Simulation summary

Crystal  Space group  Method  Remark  Bulk-to-shear modulus ratio  Compressional wave velocity [km s⁻¹]  Transverse speed of sound [km s⁻¹]  Average sound speed v_avg [km s⁻¹]  Debye temp. [K]  Lower limit of lattice thermal conductivity [W/(m K)]
Fe4Ru8Ga3Ge  R-3m, No. 166  r2SCAN  metallic, and in good metals electrons carry most of the heat  1.98  6.22  3.42  3.81  480  1.3
YBi3O6  R-3, No. 148  r2SCAN  -  1.63  3.54  2.05  2.28  262  0.64
MoPO4  Cmcm  r2SCAN+U  -  1.99  6.61  3.63  4.04  528  1.5
Ag5Zn3  P4/mmm, No. 123  r2SCAN  metallic, and in good metals electrons carry most of the heat  4.89  3.74  1.50  1.70  201  0.59
CoMn5(PO4)6  P1, No. 1  r2SCAN+U  -  3.02  7.55  3.62  4.07  530  1.6
Sr3Al3Ge2  Cmcm, No. 63  r2SCAN  metallic, and in good metals electrons carry most of the heat  1.37  4.88  2.97  3.28  324  0.66
Gd5Ru19P12  P-62m, No. 189  r2SCAN  metallic, and in good metals electrons carry most of the heat  2.32  6.03  3.15  3.53  427  1.1
ScNbRh2Bi2  Pmn21, No. 31  r2SCAN  -  2.44  4.47  2.30  2.58  277  0.66
PtAuIn4  P4/mmm, No. 123  r2SCAN  metallic, and in good metals electrons carry most of the heat  3.10  3.51  1.67  1.88  197  0.48
CaIn2F6  C2/c, No. 15  r2SCAN  -  2.57  4.64  2.35  2.63  323  0.88
Ba2Rh5B4  Fmmm, No. 69  r2SCAN  metallic, and in good metals electrons carry most of the heat  1.93  5.48  3.03  3.38  407  1.1
Ca4GeSi  R-3m  r2SCAN  -  1.42  5.63  3.39  3.75  357  0.70
ZrTiSb  I4/mmm, No. 139  r2SCAN  metallic, and in good metals electrons carry most of the heat  2.32  5.19  2.72  3.04  330  0.78
C6H8CdN10S2  P21/c, No. 14  r2SCAN+rVV10  -  2.25  3.71  1.96  2.19  290  0.84
Zr6RhZn  R-3, No. 148  r2SCAN  metallic, and in good metals electrons carry most of the heat  3.13  4.53  2.14  2.41  262  0.66
BaMg2RuGa  P4/mmm, No. 123  r2SCAN  metallic, and in good metals electrons carry most of the heat  2.09  4.39  2.37  2.65  269  0.59